Task: estimate the r²SCAN result for trigonal SrAlGeH (P3m1, trigonal) (evaluated at temperature T = 600 K).
Answer: wavenumber below which vibrational modes carry 50% of the heat current 73 cm^-1 and wavenumber below which vibrational modes carry 90% of the heat current 136 cm^-1

Task: estimate the r²SCAN result for CuBe2GaSe4 (I-42m) (at 600 K).
Answer: wavenumber below which vibrational modes carry 50% of the heat current 49 cm^-1 and wavenumber below which vibrational modes carry 90% of the heat current 132 cm^-1

Task: estimate the r²SCAN result for tetragonal As$_{2}$O$_{5}$ (evaluated at temperature T = 300 K).
Answer: wavenumber below which vibrational modes carry 50% of the heat current 84 cm^-1 and wavenumber below which vibrational modes carry 90% of the heat current 193 cm^-1

Q: What does r²SCAN+U give for monoclinic Ni$_{5}$O$_{6}$ (C2/m, monoclinic) (evaluated at temperature T = 600 K)?
A: The wavenumber below which vibrational modes carry 50% of the heat current is 88 cm^-1 and the wavenumber below which vibrational modes carry 90% of the heat current is 220 cm^-1.

Q: What does r²SCAN+U give for A-site-ordered perovskite YMn3Al4O12 (evaluated at temperature T = 600 K)?
A: The wavenumber below which vibrational modes carry 50% of the heat current is 85 cm^-1 and the wavenumber below which vibrational modes carry 90% of the heat current is 444 cm^-1.

Q: What does r²SCAN give for orthorhombic CaMgSi (Pnma, orthorhombic) (evaluated at temperature T = 600 K)?
A: The wavenumber below which vibrational modes carry 50% of the heat current is 89 cm^-1 and the wavenumber below which vibrational modes carry 90% of the heat current is 202 cm^-1.

Task: estimate the r²SCAN result for orthorhombic La$_{2}$ScTaO$_{7}$ (Imma, orthorhombic) (evaluated at temperature T = 300 K).
Answer: wavenumber below which vibrational modes carry 50% of the heat current 71 cm^-1 and wavenumber below which vibrational modes carry 90% of the heat current 320 cm^-1

Q: What does r²SCAN+rVV10 give for LaPS4 (I41/acd) (at 600 K)?
A: The wavenumber below which vibrational modes carry 50% of the heat current is 28 cm^-1 and the wavenumber below which vibrational modes carry 90% of the heat current is 62 cm^-1.